With DFT-LDA, we obtain for ZrGe2O6 in P-31m, no. 162 (remark: doubtful) an orientationally averaged effective hole mass (harmonic average) of 1.858 m_0.
With PET-OMAD-S (machine-learned potential), we obtain for Cs2SCl6 in Fm-3m, no. 225 a vL (polycrystal) of 2.876 km s⁻¹, a polycrystalline shear wave velocity of 1.825 km s⁻¹ and a θD^el of 193.9 K.
With rev-vdW-DF2, we obtain for CdPb3Se2Te2 in R-3m, no. 166 (remark: doubtful) an electron band mass of 0.18 m_0.
With HSE12s, we obtain for Y6In3PN2 in C2/m a computed band gap of 0.00 eV.